| Compound | Space group | Theory | Result |
|---|---|---|---|
| Ca2Mg3Zn | P63/mmc | r2SCAN | ρ × λ (worst axis) 19.0 ×10⁻¹⁶ Ω m² |
| orthorhombic IrIn2Sn | #63 | r2SCAN | ρ × λ (worst axis) 23.9 ×10⁻¹⁶ Ω m² |
| BaPd3Si2 | C2/m | r2SCAN | ρ × λ (worst axis) 32.3 ×10⁻¹⁶ Ω m² |
| tetragonal Ti2Pt2In | #127 | r2SCAN | ρ × λ (worst axis) 21.5 ×10⁻¹⁶ Ω m² |
| hexagonal CaMgIn | #189 | r2SCAN | ρ × λ (worst axis) 162 ×10⁻¹⁶ Ω m² |
| YbPdIn4 | Cmcm | r2SCAN | ρ × λ (worst axis) 23.2 ×10⁻¹⁶ Ω m² |
| orthorhombic Sc2HfNi4Ge2Si2 | #71 | r2SCAN | ρ × λ (worst axis) 27.6 ×10⁻¹⁶ Ω m² |
| tetragonal Ca2TaPt3Si4 | #115 | r2SCAN | ρ × λ (worst axis) 90.9 ×10⁻¹⁶ Ω m² |
| tetragonal Co2TiGa | #123 | r2SCAN | ρ × λ (worst axis) 19.4 ×10⁻¹⁶ Ω m²; spin polarisation of the current 97 % |
| monoclinic La3Au2In4 | #12 | r2SCAN | ρ × λ (worst axis) 41.2 ×10⁻¹⁶ Ω m² |
| La2Zn2InGa | P3m1 | r2SCAN | ρ × λ (worst axis) 311 ×10⁻¹⁶ Ω m² |
| orthorhombic In13Bi3 | #38 | r2SCAN | ρ × λ (worst axis) 21.0 ×10⁻¹⁶ Ω m² |
| tetragonal Ni5Cu | #123 | r2SCAN | ρ × λ (worst axis) 7.25 ×10⁻¹⁶ Ω m²; spin polarisation of the current 44 % |
| tetragonal Ca2ScPt7As3 | #119 | r2SCAN | ρ × λ (worst axis) 59.5 ×10⁻¹⁶ Ω m² |
| trigonal V2W4Mo3 | #164 | r2SCAN | ρ × λ (worst axis) 9.91 ×10⁻¹⁶ Ω m² |
| tetragonal LaCu2GaAl | #129 | r2SCAN | ρ × λ (worst axis) 16.3 ×10⁻¹⁶ Ω m² |